amorphous InGaZnO4 of low density (4.75 g/cm³), O atom (bonded to 1 In, 1 Ga and 1 Zn; 3.81 Å from the defect) at an O vacancy (charge 0; the missing O was bonded to 3 In; nearest metals In at 1.9 Å, In at 2.0 Å, In at 3.0 Å, Zn at 3.3 Å and In at 3.6 Å); r2SCAN meta-GGA (remark: not checked against measurements; a learned potential made the glass; with the core hole its sign may differ); initial-state O 1s binding-energy shift (relative to its element's mean in the defect-free film): 0.37 eV; initial-state O 1s binding-energy shift (relative to the same atom without the defect): 0.03 eV